First-principles data

the transition state of the gas-phase reaction CoCp(CO) + Si(OH)2(OSiH3)2 → CoH(OSi(OH)(OSiH3)2)Cp(CO), triplet path; second reactant: a molecular model of a geminal silanol; surface modeled: silica by ωB97X-D3(BJ) -> length of the H-O bond being cleaved 1.63 Å, H–O Mayer BO (bond being broken) 0.12, interatomic distance R(Co-H) of the incipient bond 1.46 Å, Mayer bond order (MBO) of the Co–H bond being formed 0.67, interatomic distance R(Co-O) of the incipient bond 2.02 Å, Mayer bond order (MBO) of the Co–O bond being formed 0.49
transition state of the gas-phase reaction MoOCl4 + HOSiH2OSiH2OH → Mo(OSiH2OSiH2OH)(OH)Cl4, singlet path; second reactant: a molecular model of a pair of neighbouring silanols; surface modeled: silica by ωB97X-V -> length of the H-O bond being cleaved 1.35 Å, H–O Mayer BO (bond being broken) 0.27, interatomic distance R(Mo-O) of the incipient bond 2.06 Å, Mayer bond order (MBO) of the Mo–O bond being formed 0.63, interatomic distance R(H-O) of the incipient bond 1.12 Å, Mayer bond order (MBO) of the H–O bond being formed 0.61
addition reaction VOCl3 + CH3OH → V(CH3O)(OH)Cl3 in the gas phase by ωB97X-D3(BJ) -> separation in the product of the hydrogen and oxygen atoms whose bond was cleaved 3.97 Å, Mayer bond order (MBO) of the cleaved H–O bond in the product 0.00, distance between the newly bonded V and O atoms in the product 1.71 Å, Mayer's bond order for the new vanadium-oxygen bond in the reaction product 1.23, distance between the newly bonded H and O atoms in the product 0.97 Å, Mayer's bond order for the new hydrogen-oxygen bond in the reaction product 0.93
product complex of the gas-phase reaction Al(CH3CH(CH3)O)(CH3)2 + Si(OH)(NH2)3 → Al(OSi(NH2)3)(CH3)2 + CH3CH(CH3)OH, singlet; second reactant: a molecular model of a silanol on nitride; surface modeled: silicon nitride by ωB97X-D3(BJ) -> d(H–O) for the bond formed by the reaction 1.02 Å, Mayer bond order of the new H–O bond made by the reaction 0.79
activated complex in the gas-phase reaction between Si(CH3)3(OCH3) and HOSiH2OSiH2OH yielding Si(CH3)3(OSiH2OSiH2OH) and CH3OH, singlet path; second reactant: a molecular model of a pair of neighbouring silanols; surface modeled: silica by ωB97X-D3(BJ) -> interatomic distance R(H-O) of the incipient bond 1.04 Å, Mayer bond order (MBO) of the H–O bond being formed 0.71
gas-phase reaction CoCp(CO) + Si(OH)(CH3)(OSiH3)2 → CoH(OSi(CH3)(OSiH3)2)Cp(CO), second reactant: a molecular model of a silanol beside a methyl; surface modeled: a low-k organosilicate by ωB97X-D3(BJ) -> separation in the product of the hydrogen and oxygen atoms whose bond was cleaved 2.39 Å, Mayer bond order (MBO) of the cleaved H–O bond in the product 0.00, distance between the newly bonded Co and H atoms in the product 1.44 Å, Mayer's bond order for the new cobalt-hydrogen bond in the reaction product 0.82, distance between the newly bonded Co and O atoms in the product 1.88 Å, Mayer's bond order for the new cobalt-oxygen bond in the reaction product 0.75
product complex of the gas-phase protolysis Cu(acac)2 + HI → Cu(acac)I + Hacac, doublet; Hacac: acetylacetone (enol), acac: acetylacetonate by ωB97X-D3(BJ) -> d(H–O) for the bond formed by the reaction 0.99 Å, Mayer bond order of the new H–O bond made by the reaction 0.90
transition state of the gas-phase reaction CoCp(CO) + C6H5OH → CoH(OC6H5)Cp(CO), triplet path; second reactant: a molecular model of a phenolic hydroxyl; surface modeled: an oxidised carbon mask, or a resist by ωB97X-D3(BJ) -> length of the H-O bond being cleaved 1.60 Å, H–O Mayer BO (bond being broken) 0.17, interatomic distance R(Co-H) of the incipient bond 1.47 Å, Mayer bond order (MBO) of the Co–H bond being formed 0.65, interatomic distance R(Co-O) of the incipient bond 1.95 Å, Mayer bond order (MBO) of the Co–O bond being formed 0.64
reactant complex of the gas-phase reaction Hf(CH3O)3Cp + Si(NH2)4 → Hf(NHSi(NH2)3)(CH3O)2Cp + CH3OH, singlet; second reactant: a molecular model of an amino group; surface modeled: silicon nitride by ωB97X-D3(BJ) -> d(H–O) for the bond formed by the reaction 2.43 Å, Mayer bond order of the new H–O bond made by the reaction 0.00
gas-phase reaction Ru(cymene) + Si(OH)4 → RuH(OSi(OH)3)(cymene), second reactant: a molecular model of a silanol, in a model with no Si-H; surface modeled: silica; cymene: p-cymene by ωB97X-D3(BJ) -> internuclear distance of the reacting H–O bond in the second reactant 0.96 Å, Mayer bond order of the reacting H-O bond in the second reactant 0.94
pre-reaction complex of the gas-phase reaction Si(OCH3)3(CH2CH2CH3) + C6H5OH → Si(OCH3)2(OC6H5)(CH2CH2CH3) + CH3OH, singlet; second reactant: a molecular model of a phenolic hydroxyl; surface modeled: an oxidised carbon mask, or a resist by ωB97X-D3(BJ) -> d(H–O) for the bond formed by the reaction 1.82 Å, Mayer bond order of the new H–O bond made by the reaction 0.06
the reactant complex of the gas-phase reaction CoCp(CO) + Si(OH)(NH2)3 → CoH(OSi(NH2)3)Cp(CO), triplet; second reactant: a molecular model of a silanol on nitride; surface modeled: silicon nitride by ωB97X-D3(BJ) -> r_H–O (bond cleaved in the reaction) 0.97 Å, Mayer bond order for the hydrogen–oxygen bond that undergoes cleavage in the reaction 0.90, d(Co–H) for the bond formed by the reaction 2.61 Å, Mayer bond order of the new Co–H bond made by the reaction 0.02, d(Co–O) for the bond formed by the reaction 3.25 Å, Mayer bond order of the new Co–O bond made by the reaction 0.00
gas-phase reaction Al(CH3CH(CH3)O)(CH3)2 + SiF(OH)(OSiH3)2 → Al(OSiF(OSiH3)2)(CH3)2 + CH3CH(CH3)OH, second reactant: a molecular model of a silanol beside a fluoride; surface modeled: silica by ωB97X-D3(BJ) -> r(H–O) for the bond formed in the second product 0.96 Å, second-product Mayer bond order for the newly created H–O bond 0.98
the transition state of the gas-phase reaction Hf(CH3O)3Cp + B(OH)(OSiH3)2 → Hf(OB(OSiH3)2)(CH3O)2Cp + CH3OH, singlet path; second reactant: a molecular model of boron's hydroxyl; surface modeled: silica by ωB97X-D3(BJ) -> interatomic distance R(H-O) of the incipient bond 1.22 Å, Mayer bond order (MBO) of the H–O bond being formed 0.48
the gas-phase reaction CH3C(O)OH + SiH(OSiH3)3 → H2 + Si(OSiH3)3(OC(O)(CH3)), second reactant: a molecular model of a hydride; surface modeled: silica by ωB97X-D3(BJ) -> H–O bond distance (reacting bond, first reactant) 0.97 Å, H-O Mayer BO (reacting bond, reactant 1) 0.95, internuclear distance of the reacting Si–H bond in the second reactant 1.47 Å, Mayer bond order of the reacting Si-H bond in the second reactant 0.97, q_Hirshfeld(Si) at the reaction site in reactant 2 0.56 e
addition reaction RuOF4 + CH3OH → Ru(CH3O)(OH)F4 in the gas phase by ωB97X-D3(BJ) (remark: spin-contaminated) -> separation in the product of the hydrogen and oxygen atoms whose bond was cleaved 4.36 Å, Mayer bond order (MBO) of the cleaved H–O bond in the product 0.00, distance between the newly bonded Ru and O atoms in the product 2.09 Å, Mayer's bond order for the new ruthenium-oxygen bond in the reaction product 0.46, distance between the newly bonded H and O atoms in the product 0.97 Å, Mayer's bond order for the new hydrogen-oxygen bond in the reaction product 0.92
the transition state of the gas-phase reaction Ru(tmm)(CO)2 + Si(OH)(CH3)(OSiH3)2 → RuH(OSi(CH3)(OSiH3)2)(tmm)(CO)2, triplet path; second reactant: a molecular model of a silanol beside a methyl; surface modeled: a low-k organosilicate; tmm: trimethylenemethane by ωB97X-D3(BJ) -> length of the H-O bond being cleaved 1.46 Å, H–O Mayer BO (bond being broken) 0.25, interatomic distance R(Ru-H) of the incipient bond 1.65 Å, Mayer bond order (MBO) of the Ru–H bond being formed 0.61, interatomic distance R(Ru-O) of the incipient bond 2.13 Å, Mayer bond order (MBO) of the Ru–O bond being formed 0.36
the product complex of the gas-phase protolysis Cu(acac)2 + HCl → Cu(acac)Cl + Hacac, doublet; Hacac: acetylacetone (enol), acac: acetylacetonate by ωB97X-D3(BJ) -> d(H–O) for the bond formed by the reaction 1.00 Å, Mayer bond order of the new H–O bond made by the reaction 0.90
product complex of the gas-phase reaction Si(CH3)3(OCH3) + Si(OH)2(OSiH3)2 → Si(CH3)3(OSi(OH)(OSiH3)2) + CH3OH, singlet; second reactant: a molecular model of a geminal silanol; surface modeled: silica by ωB97X-D3(BJ) -> d(H–O) for the bond formed by the reaction 0.97 Å, Mayer bond order of the new H–O bond made by the reaction 0.95
gas-phase reaction CH3CH2OH + cyclo[CH2SiH2CH2SiH2] → CH3CH2OSiH2CH2SiH2CH3, second reactant: a molecular model of a carbosilane ring of two Si; surface modeled: a low-k organosilicate by ωB97X-D3(BJ) -> separation in the product of the hydrogen and oxygen atoms whose bond was cleaved 3.92 Å, Mayer bond order (MBO) of the cleaved H–O bond in the product 0.00, distance between the newly bonded H and C atoms in the product 1.10 Å, Mayer's bond order for the new hydrogen-carbon bond in the reaction product 0.93, distance between the newly bonded Si and O atoms in the product 1.65 Å, Mayer's bond order for the new silicon-oxygen bond in the reaction product 1.10
activated complex in the gas-phase reaction between CH3CH2OH and Si(OCH3)(OSiH3)3 yielding CH3OH and Si(OSiH3)3(OCH2CH3), singlet path; second reactant: a molecular model of a methoxy group; surface modeled: silica by ωB97X-D3(BJ) -> length of the H-O bond being cleaved 1.12 Å, H–O Mayer BO (bond being broken) 0.57, length of the Si-O bond being cleaved 1.88 Å, Si–O Mayer BO (bond being broken) 0.75, interatomic distance R(H-O) of the incipient bond 1.32 Å, Mayer bond order (MBO) of the H–O bond being formed 0.33
transition state of the gas-phase reaction MoOCl4 + Si(OH)(CH3)(OSiH3)2 → Mo(OSi(CH3)(OSiH3)2)(OH)Cl4, singlet path; second reactant: a molecular model of a silanol beside a methyl; surface modeled: a low-k organosilicate by ωB97X-V -> length of the H-O bond being cleaved 1.35 Å, H–O Mayer BO (bond being broken) 0.27, interatomic distance R(Mo-O) of the incipient bond 2.06 Å, Mayer bond order (MBO) of the Mo–O bond being formed 0.63, interatomic distance R(H-O) of the incipient bond 1.11 Å, Mayer bond order (MBO) of the H–O bond being formed 0.61
reactant complex of the gas-phase reaction Ru(tmm)(CO)2 + C6H5OH → RuH(OC6H5)(tmm)(CO)2, singlet; second reactant: a molecular model of a phenolic hydroxyl; surface modeled: an oxidised carbon mask, or a resist; tmm: trimethylenemethane by ωB97X-D3(BJ) -> r_H–O (bond cleaved in the reaction) 0.97 Å, Mayer bond order for the hydrogen–oxygen bond that undergoes cleavage in the reaction 0.95, d(Ru–H) for the bond formed by the reaction 4.62 Å, Mayer bond order of the new Ru–H bond made by the reaction 0.00, d(Ru–O) for the bond formed by the reaction 3.92 Å, Mayer bond order of the new Ru–O bond made by the reaction 0.00
pre-reaction complex of the gas-phase reaction CH3C(O)OH + Si(OCH3)(OSiH3)3 → Si(OH)(OSiH3)3 + CH3OC(CH3)O, singlet; second reactant: a molecular model of a methoxy group; surface modeled: silica by ωB97X-D3(BJ) -> r_H–O (bond cleaved in the reaction) 0.99 Å, Mayer bond order for the hydrogen–oxygen bond that undergoes cleavage in the reaction 0.92, r_C–O (bond cleaved in the reaction) 1.43 Å, Mayer bond order for the carbon–oxygen bond that undergoes cleavage in the reaction 0.86, d(H–O) for the bond formed by the reaction 1.71 Å, Mayer bond order of the new H–O bond made by the reaction 0.08
transition-state structure for the Si(OCH3)2(CH2CH2CH3)(OB(OSiH3)2) + CH3OH channel of the gas-phase Si(OCH3)3(CH2CH2CH3) + B(OH)(OSiH3)2 reaction, singlet path; second reactant: a molecular model of boron's hydroxyl; surface modeled: silica by ωB97X-D3(BJ) -> interatomic distance R(H-O) of the incipient bond 1.06 Å, Mayer bond order (MBO) of the H–O bond being formed 0.69
gas-phase reaction CoCp(CO) + HOSiH2OSiH2OH → CoH(OSiH2OSiH2OH)Cp(CO), second reactant: a molecular model of a pair of neighbouring silanols; surface modeled: silica by ωB97X-D3(BJ) -> separation in the product of the hydrogen and oxygen atoms whose bond was cleaved 2.36 Å, Mayer bond order (MBO) of the cleaved H–O bond in the product 0.00, distance between the newly bonded Co and H atoms in the product 1.44 Å, Mayer's bond order for the new cobalt-hydrogen bond in the reaction product 0.83, distance between the newly bonded Co and O atoms in the product 1.89 Å, Mayer's bond order for the new cobalt-oxygen bond in the reaction product 0.68
transition state of the gas-phase reaction MoCp2 + SiH3OH → MoH(OSiH3)Cp2, singlet path; second reactant: a molecular model of a lone silanol, in its smallest model; surface modeled: silica by ωB97X-D3(BJ) -> length of the H-O bond being cleaved 1.23 Å, H–O Mayer BO (bond being broken) 0.41, interatomic distance R(Mo-H) of the incipient bond 1.79 Å, Mayer bond order (MBO) of the Mo–H bond being formed 0.45, interatomic distance R(Mo-O) of the incipient bond 2.22 Å, Mayer bond order (MBO) of the Mo–O bond being formed 0.28
activated complex in the gas-phase reaction between CH3CH2OH and Si(NH2)4 yielding NH3 and Si(NH2)3(OCH2CH3), singlet path; second reactant: a molecular model of an amino group; surface modeled: silicon nitride by ωB97X-D3(BJ) -> length of the H-O bond being cleaved 1.28 Å, H–O Mayer BO (bond being broken) 0.38, length of the Si-N bond being cleaved 1.87 Å, Si–N Mayer BO (bond being broken) 0.83, interatomic distance R(H-N) of the incipient bond 1.21 Å, Mayer bond order (MBO) of the H–N bond being formed 0.56
transition state (TS) of CH3CH2OH(g) + cyclo[NHSiH2NHSiH2](g) → CH3CH2OSiH2NHSiH2NH2(g), singlet path; second reactant: a molecular model of a silazane ring of two Si; surface modeled: silicon nitride by ωB97X-D3(BJ) -> length of the H-O bond being cleaved 1.07 Å, H–O Mayer BO (bond being broken) 0.69, length of the Si-N bond being cleaved 1.97 Å, Si–N Mayer BO (bond being broken) 0.71, interatomic distance R(H-N) of the incipient bond 1.53 Å, Mayer bond order (MBO) of the H–N bond being formed 0.25
gas-phase reaction Ru(chd)(CO)2 + Si(OOH)(OSiH3)3 → RuH(OOSi(OSiH3)3)(chd)(CO)2, second reactant: a molecular model of a hydroperoxide; surface modeled: silica; chd: 1,3-cyclohexadiene by ωB97X-D3(BJ) (remark: a species has a lower, rearranged form) -> separation in the product of the hydrogen and oxygen atoms whose bond was cleaved 2.46 Å, Mayer bond order (MBO) of the cleaved H–O bond in the product 0.00, distance between the newly bonded Ru and H atoms in the product 1.56 Å, Mayer's bond order for the new ruthenium-hydrogen bond in the reaction product 0.90, distance between the newly bonded Ru and O atoms in the product 2.08 Å, Mayer's bond order for the new ruthenium-oxygen bond in the reaction product 0.41
gas-phase reaction RuO4 + HOSiH2OSiH2OH → RuO3(OSiH2OSiH2OH)(OH), second reactant: a molecular model of a pair of neighbouring silanols; surface modeled: silica by ωB97X-V (remark: the new group bends back onto the metal, which a surface may not allow; a species has a lower, rearranged form) -> separation in the product of the hydrogen and oxygen atoms whose bond was cleaved 1.91 Å, Mayer bond order (MBO) of the cleaved H–O bond in the product 0.00, distance between the newly bonded Ru and O atoms in the product 1.98 Å, Mayer's bond order for the new ruthenium-oxygen bond in the reaction product 0.69, distance between the newly bonded H and O atoms in the product 0.97 Å, Mayer's bond order for the new hydrogen-oxygen bond in the reaction product 0.93
product complex of the gas-phase reaction Hf(CH3O)3Cp + Si(OH)(NH2)3 → Hf(OSi(NH2)3)(CH3O)2Cp + CH3OH, singlet; second reactant: a molecular model of a silanol on nitride; surface modeled: silicon nitride by ωB97X-D3(BJ) -> d(H–O) for the bond formed by the reaction 1.00 Å, Mayer bond order of the new H–O bond made by the reaction 0.84